Calculated properties

CdPSb (space group C2) was studied in r2SCAN+rVV10 and r2SCAN, where its wavenumber ν̃ of the most intense IR line equals 266 cm^-1, its integrated intensity of the strongest infrared absorption band equals 179 km/mol, its total infrared intensity equals 543 km/mol and its highest polar LO phonon frequency equals 421 cm^-1.
Within r2SCAN+rVV10 and r2SCAN, Bi$_{4}$S$_{5}$Te (space group C2/m) is found to have a wavenumber ν̃ of the most intense IR line of 54 cm^-1, an integrated intensity of the strongest infrared absorption band of 2590 km/mol, a total infrared intensity of 12903 km/mol and a highest polar LO phonon frequency of 283 cm^-1.
Within r2SCAN, Li4Sr3Ge2N6 (space group C2/m) is found to have a wavenumber ν̃ of the most intense IR line of 688 cm^-1, an integrated intensity of the strongest infrared absorption band of 2318 km/mol, a total infrared intensity of 12369 km/mol and a highest polar LO phonon frequency of 787 cm^-1.
Within r2SCAN and HSE06, Cr$_{3}$RhS$_{6}$ (space group R-3) is found to have a wavenumber ν̃ of the most intense IR line of 366 cm^-1, an integrated intensity of the strongest infrared absorption band of 831 km/mol, a total infrared intensity of 2769 km/mol and a highest polar LO phonon frequency of 385 cm^-1.